DFT results

Σ3 (111)[1-10] symmetric tilt grain boundary in diamond-cubic Si by DFT (PBEsol) (remark: from thin grains and few k-points, so it can be tenths of an eV off) → highest occupied level vs. bulk VBM 0.05 eV, E_LUL − E_CBM,bulk 0.20 eV